Simulation summary

Ni3Fe2Ca (P6/mmm), Hf_Ca, substitution level 1/6 / r²SCAN (remark: doubtful) / net magnetic moment of the simulation cell (spin only) 44.13 μB
Sn4AgAuPd2 (P-3m1), neutral V_Au, 32-site supercell / r²SCAN / average outward movement of the atoms coordinating the defect site -0.078 angstrom / max. displacement of host atoms 0.096 angstrom
FeTi3S6 (P-31c), neutral Fe_Ti (site 1 of 2), relative to the pure elements, supercell of 40 atoms / r²SCAN / ΔE_f 2.66 eV
BaCaMg2P2H2 (Imma) / r²SCAN / calculated electronic band gap 1.79 eV
Cu2LaGeSi (I4mm), neutral Cu_Si, 25-site supercell / r2SCAN+SOC / electronic density of states near the Fermi level (within about 0.4 eV) 0.337 states/eV per atom
LiTaCoAl (F-43m) / GGA-PBEsol / formation energy -0.34 eV atom⁻¹
Sc3Ru3Ge2Si (P-62m), neutral H interstitial, 27-atom cell, from the pure elements / PET-OMat-S (machine-learned potential) / ΔE_f 0.11 eV
(100)-oriented SnCdRb2Te4 surface (I-42m), 4.4 Å thick / HSE06 / EA 3.38 eV
(10-10)-oriented CoRh5 surface (P-3m1), 6.9 Å thick / PBEsol+DMFT / largest paramagnetic-state d-shell local moment at long times 1.202 μB / largest instantaneous d-shell moment m_inst 1.804 μB / quasiparticle mass enhancement 1.836
ordered Rb0.8K0.2H (R-3m), neutral K_i, 40-site supercell / mBEEF / calculated maximum gap around the Fermi energy 3.702 eV / calculated HOMO-LUMO gap 0.000 eV
Nb4HgTl11S16 (I-4m2) / LDA (remark: doubtful: the moment doesn't fit the electron count, so bands are partly filled on this k-mesh) / largest on-site spin moment 0.173 μB
ordered Sc0.5Al0.5N, (001) film, slab thickness ca. 8 Å, Miller indices {100} in the underlying cubic lattice, In substitution at the outermost Sc positions / HSE06 / calculated electronic band gap 1.59 eV
AgYSSe (R-3m), P_S, substitution level 1/8 / mBEEF / calculated maximum gap around the Fermi energy 0.882 eV / calculated HOMO-LUMO gap 0.359 eV
PtNiCoSi3 (Pm) / HSE06 / calculated electronic band gap 0.00 eV
SnPb2STeSe (Cm) / SevenNet-l3i5 (machine-learned potential) / mixing enthalpy with respect to P3m1 Pb2SnSTe2 and P3m1 Pb2SnSSe2 8.241 meV atom⁻¹
TiZnSiO5 (Cc), Al_Si, substitution level 1/4 / LDA / calculated maximum gap around the Fermi energy 2.601 eV / calculated HOMO-LUMO gap 0.186 eV
(100)-oriented BaSrCdPBi surface (Cmc2_1), 9.2 Å thick / r²SCAN / calculated electronic band gap 0.65 eV
ordered RbMg0.5Cd0.5F3 (Fm-3m) / HSE12s (remark: doubtful) / harmonic mean of the directional hole effective masses 5.736 m_e
Sb4Se3 (R-3m), neutral O_i, 28-atom supercell, Se-rich conditions / r2SCAN+D4 (remark: doubtful: it includes the strain energy of another functional's geometry) / ΔE_f -1.01 eV
MgAu5Bi (P4/mmm), Li substituting for Au (12-fold site), 1 in 20 / OFR2 (remark: doubtful: it includes the strain energy of another functional's geometry) / ΔE_sub -0.66 eV
(110)-oriented GaRuZrSc surface (P4mm), 4.6 Å thick / r2SCAN+SOC / E_vac − E_F 3.90 eV
(010)-oriented ZnInScSe3 surface (P2_1/m), 5.8 Å thick / HSEsol (remark: doubtful: it includes the strain energy of another functional's geometry) / surface energy per unit area 0.52 J/m2
In2AgPSe2 (I-4m2) / r²SCAN / a 4.203 angstrom / c 18.54 angstrom / theoretical density 5.339 g/cm^3 / average nearest-neighbour interatomic distance 2.594 angstrom / minimum interatomic distance 2.558 angstrom
ordered Sc0.2In0.8N (Cm), Al_In (site 4 of 4), substitution level 1/12 / HSE06 / ΔE_sub -2.79 eV
AlPSe3 (R3), sheet, 2 layers thick / r2SCAN+D3(BJ) / cleavage energy 0.34 J/m2
(100)-oriented AgPdO2 surface (C2/m), 5.7 Å thick / WC / ionisation energy 4.10 eV
Mo5Sn (Cmmm) / GGA-PBEsol / volume 16.0 Å³/atom
Ga6AuPd5Mg3Ca3 (C2/m), near configuration / HISS / electronic density of states near the Fermi level (within about 0.4 eV) 0.325 states/eV per atom
RuCo7Si8 (R3), neutral Co vacancy (site 2 of 3), 32-atom cell / OFR2 / electronic density of states near the Fermi level (within about 0.4 eV) 0.469 states/eV per atom
(001)-oriented Al8In surface (I4/mmm), 4.0 Å thick / HSE06 (remark: doubtful) / electronic density of states near the Fermi level (within about 0.2 eV) 0.442 states/eV per atom
Sr5N2S2 (C2/m) / r²SCAN / harmonic mean of the directional hole effective masses 2.303 m_e / arithmetic mean of the Voigt and Reuss shear moduli 26.28 GPa / VRH Young's modulus 67.55 GPa / Poisson's ratio (Hill) 0.285 / longitudinal wave speed c_L in a polycrystal 4.744 km s⁻¹
Pd3RuSiGe3 (Pm) / HSE06 (remark: doubtful: it includes the strain energy of another functional's geometry) / formation energy -0.57 eV atom⁻¹